Computed values

Task: estimate the DFT (r2SCAN) result for an O vacancy plus 2 extra F atoms near the interface between (001)-oriented bixbyite In2O3 and an amorphous Al2O3 overlayer (in bixbyite In2O3, 7.3 Å from interface 1) (remark: one site in one model; shallow levels aren't counted).
Answer: stable charge state across the band gap of bixbyite In2O3 0.00 e